TiTaO4 [Cmmm]
functional: r2SCAN
remark: doubtful: it includes the strain energy of another functional's geometry
enthalpy of formation: -3.12 eV per atom

TiNbCrN3 [Imm2]
functional: PET-OMat-S (machine-learned potential)
enthalpy of formation: -1.03 eV per atom

monoclinic ordered W0.25Mo0.75S2 [Pm]
functional: r²SCAN+D3(BJ)
enthalpy of formation: -0.85 eV per atom

tetragonal ordered Na0.5Li0.5ScSe2 [P4/mmm]
functional: PBE
enthalpy of formation: -1.43 eV per atom